- reaction Ru(dmpd)* + H* → Ru* + Hdmpd* on Ru(10-11), Hdmpd: 2,4-dimethyl-1,3-pentadiene, dmpd: 2,4-dimethylpentadienyl: rev-vdW-DF2 (remark: this method puts whole depositions too far uphill) reaction energy (each species adsorbed separately) 0.52 eV
- the reaction MoH2(Cp)* → MoH(Cp)* + H* on Mo(111): rev-vdW-DF2 (remark: this method puts whole depositions too far uphill) reaction energy (each species adsorbed separately) -0.12 eV